| Crystal | Space group | Method | Formation energy [eV/atom] |
|---|---|---|---|
| Nb<sub>6</sub>WBi | P4/nmm | r²SCAN | 0.00 |